Simulation summary

At the PBEsol on r2SCAN geometries level, a Na interstitial in cubic trimolybdenum silicide (Mo3Si) in Pm-3n, no. 223 (remark: not checked against measurements) shows a solution energy (against bulk Na) of 9.63 eV.